lithium aluminum fluoride LiAlF<sub>4</sub> (I-4m2)
functional: r²SCAN
net spin moment: 0.00 μB/atom

N<sub>2</sub>OSr<sub>4</sub> (C2/m)
functional: r²SCAN+rVV10
net spin moment: 0.00 μB/atom

P<sub>3</sub>Te<sub>2</sub>Zr<sub>4</sub> (R-3m)
functional: r²SCAN+rVV10
net spin moment: 0.00 μB/atom

Mo<sub>2</sub>O<sub>6</sub>·H<sub>2</sub>O (P-1)
functional: r²SCAN+rVV10
net spin moment: 0.00 μB/atom

wurtz-stannite CdGeLi<sub>2</sub>S<sub>4</sub>
functional: r²SCAN+rVV10
net spin moment: 0.00 μB/atom

RbNaMgTiO4 (I-4)
functional: GGA-PBEsol
net spin moment: 0.00 μB/atom

Sr2SnTe3 (Immm)
functional: r²SCAN
net spin moment: 0.00 μB/atom

lithium thallium telluride LiTlTe (F-43m)
functional: r²SCAN+rVV10
net spin moment: 0.00 μB/atom

BaRh<sub>2</sub> intermetallic (Fd-3m)
functional: GGA-PBEsol
net spin moment: 0.00 μB/atom

Ti2MoHg (Fm-3m)
functional: r²SCAN+rVV10
net spin moment: 0.00 μB/atom

F<sub>2</sub>O<sub>2</sub>TlV (Amm2)
functional: r²SCAN
net spin moment: 0.00 μB/atom

ThPd2 (Cmcm)
functional: r²SCAN
net spin moment: 0.00 μB/atom

sodium zinc iodide Na<sub>2</sub>ZnI<sub>4</sub> (P2<sub>1</sub>)
functional: GGA-PBE
net spin moment: 0.00 μB/atom

osmium aluminum silicide Os<sub>2</sub>AlSi (P2<sub>1</sub>)
functional: r²SCAN
net spin moment: 0.00 μB/atom

quartz (O<sub>2</sub>Si) (P3<sub>2</sub>21)
functional: PBE0
net spin moment: 0.00 μB/atom

lithium silver sulfide LiAgS (Cmcm)
functional: vdW-DF-cx
net spin moment: 0.00 μB/atom